Formula; Case; Functional; Remark; log10 of the uptake selectivity for Mo(110) over SiO2 (ratio of rates) at 150 °C; log10 of the uptake selectivity for Mo(110) over SiO2 (ratio of rates) at 250 °C; log10 of the uptake selectivity for Mo(110) over SiO2 (ratio of rates) at 350 °C
bare Mo(110) versus amorphous SiO2 with 4.1 OH per nm²; "initial uptake of Mo(CO)6 after the inhibitor hexafluoroacetylacetone (enol) (100 Pa; a full layer wherever it stays), precursor at 10 Pa"; transition-state theory on rev-vdW-DF2//r2SCAN+rVV10 (no better than guessing on published processes); "this method missed its lab check on sticking probabilities; first steps on ideal surfaces, not a film's selectivity; one patch of a glass that a learned potential made; the slab has a lower form; this approach missed its lab check on selectivity; uptake on Mo(110) is rough"; -32.3; -26.5; -22.5